## FeCoSi$_{4}$ (11$\bar{2}$0) surface in R$\bar{3}$m, No. 166, film thickness 5.7 Å
MACE-MPA-0 (machine-learned potential) results
surface energy: 1.5 J/m2

## TiSiO$_{4}$ (100) surface in Cmmm, No. 65, film thickness 12.6 Å
PET-OMat-S (machine-learned potential) results
surface energy: 0.6 J/m2

## RuNi$_{2}$Si$_{6}$ (100) surface in I4/mmm, No. 139, film thickness 3.9 Å
r²SCAN results
remark: doubtful: it includes the strain energy of another functional's geometry
surface energy: 1.4 J/m2

## β-BeO (001) surface, film thickness 6.7 Å
Tersoff (force field) results
surface energy: 1.6 J/m2

## orthorhombic PtSi in Pnma, (010) surface, 3.6 Å film
AM05 results
surface energy: 1.5 J/m2

## TiTaSiGe (010) surface in Cm, No. 8, film thickness 5.4 Å
PET-OMat-S (machine-learned potential) results
surface energy: 1.6 J/m2

## Th2S3-type Ti$_{2}$O$_{3}$ (100) surface in Pnma, No. 62, film thickness 7.9 Å
GGA-PBEsol results
remark: doubtful: it includes the strain energy of another functional's geometry
surface energy: 1.7 J/m2

## stishovite (SiO$_{2}$) in P4$_{2}$/mnm, No. 136, (001) face, film thickness 8.1 Å
GGA-PBE results
surface energy: 2.5 J/m2
lab value: SiO2 (phase not stated): mean surface energy 0.287 J/m²

## HfTiTaN$_{3}$ (11$\bar{2}$0) surface in P3m1, No. 156, film thickness 4.6 Å
LDA results
surface energy: 3.1 J/m2

## WN in P63mc, (11-20) surface, 5.8 Å film
GGA-PBEsol results
surface energy: 1.7 J/m2

## Pd2Si in P-62m, (10-10) surface, 5.6 Å film
SevenNet-0 (machine-learned potential) results
surface energy: 1.2 J/m2

## BaS$_{2}$ (010) surface in C2/c, No. 15, film thickness 7.2 Å
GGA-PBE results
surface energy: 0.6 J/m2

## ordered In$_{0.4}$Al$_{0.6}$As (11$\bar{2}$0) surface in R3m, No. 160, film thickness 4.1 Å
LDA results
remark: doubtful: it includes the strain energy of another functional's geometry
surface energy: 0.6 J/m2

## ordered Hf$_{0.5}$Ti$_{0.5}$Si (100) surface in Pmn2$_{1}$, No. 31, film thickness 7.4 Å
optB88-vdW results
remark: doubtful: it includes the strain energy of another functional's geometry
surface energy: 2.0 J/m2

## bcc Fe (001) surface, film thickness 4.2 Å
SevenNet-l3i5 (machine-learned potential) results
surface energy: 2.1 J/m2
lab value: Fe (Im-3m): mean surface energy 1.95 J/m²

## B2 NiAl (110) surface in Pm$\bar{3}$m, No. 221, film thickness 6.1 Å
GGA-PBEsol results
remark: doubtful: it includes the strain energy of another functional's geometry
surface energy: 1.8 J/m2

## TaNbAsP in Imm2, (010) surface, 6.8 Å film
GGA-PBEsol results
remark: doubtful: it includes the strain energy of another functional's geometry
surface energy: 2.7 J/m2

## ordered Ge$_{0.5}$Si$_{0.5}$O$_{2}$ (100) surface in C2, No. 5, film thickness 4.2 Å
GGA-PBE results
surface energy: 0.5 J/m2

## AuBe (001) surface in P2$_{1}$3, No. 198, film thickness 4.7 Å
GGA-PBEsol results
surface energy: 1.2 J/m2

## LiF in Fm-3m, (110) surface, 9.9 Å film
GGA-PBE results
remark: doubtful: it includes the strain energy of another functional's geometry
surface energy: 0.7 J/m2
lab value: LiF (Fm-3m): surface energy 0.34 J/m² (single crystal)

## MoP$_{2}$ (010) surface in Cmc2$_{1}$, No. 36, film thickness 16.7 Å
MACE-MPA-0 (machine-learned potential) results
surface energy: 1.3 J/m2

## WC-type MoP (11$\bar{2}$0) surface, film thickness 4.8 Å
GGA-PBEsol results
surface energy: 2.6 J/m2

## 4H-Cu (0001) surface in P6$_{3}$/mmc, No. 194, film thickness 4.1 Å
PW91 results
remark: doubtful: it includes the strain energy of another functional's geometry
surface energy: 1.2 J/m2
lab value: Cu (Fm-3m): mean surface energy 1.72 J/m² (at melting point)

## AlPO4 in P21, (001) surface, 4.5 Å film
PET-MAD-S 1.6 (machine-learned potential) results
surface energy: 0.5 J/m2